- non-crystalline Ni₅₀Zr₅₀, without spin: r²SCAN (remark: a learned potential made the glass) mean net atomic charge of Ni from Bader analysis -1.28 e, mean net atomic charge of Zr from Bader analysis 1.28 e
- tetragonal (P42/nmc) ZrO2 with Ni on 6.25% of the cation sites and compensating vacancies on 3.12% of the O sites, stress-free, one quasi-random Zr30Ni2O62 cell: r²SCAN+rVV10 mean qB(Ni) 1.31 e, mean qB(Zr) 2.69 e, mean qB(O) -1.34 e